First-principles data

When Ru(0001) + 7.9 F/nm² (adsorbed on the bare surface) (periodic surface cell, 0.76 nm² in area) is calculated with r2SCAN+rVV10 (remark: from a provisional projection), the mean ICOHP of the intact back bonds to Ru before the modification (surface Ru bonded to 1 F of the added atoms) is -1.57 eV and the mean ICOHP of the intact back bonds to Ru after the modification (surface Ru bonded to 1 F of the added atoms) is -1.49 eV.